1. MoGeSi (space group Cmcm): DFT-r2SCAN ΔE_f -0.2 eV per atom
2. RhIrTe2 (space group P-3m1): r2SCAN+rVV10 ΔE_f -0.2 eV per atom
3. NaLiSn2Cl6 (space group R3): DFT-r2SCAN ΔE_f -1.5 eV per atom
4. Al3Li2O4N (space group R-3m): DFT-r2SCAN ΔE_f -2.7 eV per atom